Crystal	Symmetry	System	Method	Remark	Result
α-cristobalite SiO2(101) slab terminated by 2.4 Me3SiO and 2.4 OH groups per nm² of surface	-	Al atom (bonded to 3 Cl, and to O of the surface) of intact adsorbed AlCl3, at a coverage of 0.61/nm²	r2SCAN+rVV10	one of several forms of this termination	minimum bond distance r_min(Al–Cl) 2.10 angstrom; distance from Al to its farthest bonded Cl neighbor 2.12 angstrom; d(Al–O_surf) 1.89 angstrom; height h above the top non-H atom of the adsorbate-free slab -1.7 angstrom
monoclinic Al3YN4	Cm	Ni interstitial defect (Ni_i), atomically ordered alloy, growth limit most favourable to defect formation, nickel chemical potential of 0 eV measured from the element	r2SCAN with HSE06 band edges	a lower state may be missing; not checked against measurements	formation energy in the +2 charge state with the Fermi level at the valence band maximum -1.09 eV; formation energy in the +1 charge state with the Fermi level at the valence band maximum 0.01 eV; formation energy in the 0 charge state with the Fermi level at the valence band maximum 1.91 eV; energy of defect formation with the Fermi level at the gap centre 1.86 eV